r²SCAN run on orthorhombic Er2FeC4 (Ibam) finished: electrons per atom (filled shells, Er 5d) = 1.9, band centre from the Fermi level (filled shells, Er 5d) = -3.96 eV, electrons per atom (filled shells, Fe 3d) = 6.8, band centre from the Fermi level (filled shells, Fe 3d) = -2.16 eV, electrons per atom (filled shells, C 2p) = 3.2, band centre from the Fermi level (filled shells, C 2p) = -4.84 eV
r2SCAN+rVV10 run on monoclinic Li2In2SiSe6 (Cc) finished: electrons per atom (filled shells, In 5s) = 1.0, band centre from the valence band top (filled shells, In 5s) = -5.54 eV, electrons per atom (filled shells, In 5p) = 1.6, electrons per atom (filled shells, Si 3p) = 2.3, electrons per atom (filled shells, Se 4p) = 4.6, band centre from the valence band top (filled shells, Se 4p) = -1.91 eV